orthorhombic Fe3CoB2 (Fmm2); DFT-PBE (remark: doubtful: it includes the strain energy of another functional's geometry); formation energy -0.25 eV atom⁻¹
L12 MnNi3, (001) in-plane biaxial strain of -0.75%; DFT-PBE; density 8.517 g/cm3; mean distance to the closest neighbouring atom 2.503 angstrom; minimum distance from Ni to its nearest neighbors 2.503 angstrom; longest Ni–X distance (X = first-shell neighbor) 2.523 angstrom; strain perpendicular to the (001) plane 0.825 %
L21 Ni2ZnGe; DFT-r2SCAN; electronic DOS in a window of about ±0.2 eV centered on the Fermi energy 0.442 states/eV per atom; average Fermi velocity 6.861 10⁵ m/s
cubic NaSn3 (Pm-3m), in the NaPb3 lattice; MACE-MPA-0 (machine-learned potential); bulk modulus K 21 GPa
monoclinic Cd4SSe2Te (C2/m); PET-OMAD-S (machine-learned potential); mean atomic volume 22.9 Å³/atom
hexagonal Zr2PbO3 (P-6m2), at p = 9 GPa; DFT-PBEsol; cell length a 3.071 angstrom; unit-cell edge length c 9.681 angstrom; density 9.194 g/cm3; mean distance to the closest neighbouring atom 2.280 angstrom; minimum distance from Pb to its nearest neighbors 2.800 angstrom; longest Pb–X distance (X = first-shell neighbor) 3.071 angstrom
orthorhombic Ni2GeSi (Pmm2), -1.5% uniaxial strain parallel to [100]; MACE-MPA-0 (machine-learned potential) (remark: doubtful); strain energy per atom 0.443 meV/atom; uniaxial tensile stress (negative in compression) -0.752 GPa
monoclinic Na2ZnSiO4 (Pc), (001) in-plane biaxial strain of +1.2%; revPBE (remark: doubtful); harmonic average of the effective mass of holes over crystal directions 4.956 m0
rhombohedral LaAgO2 (R-3m), at p = 5 GPa; DFT-PBEsol (remark: without LO-TO splitting); maximum zone-center phonon frequency (no LO-TO splitting) 614 cm^-1
CuZn6O7 (R3m); DFT (LDA); mean atomic volume 11.4 Å³/atom
monoclinic Ga3AlN4 (C2/m); DFT-PBE; density 6.434 g/cm3; mean distance to the closest neighbouring atom 2.090 angstrom; cell length a 9.908 angstrom; b lattice parameter 2.986 angstrom; unit-cell edge length c 5.177 angstrom; conventional-cell β 99.99 degrees
MoSeTe, 2D sheet; DFT-PBE; calculated energy band gap 1.27 eV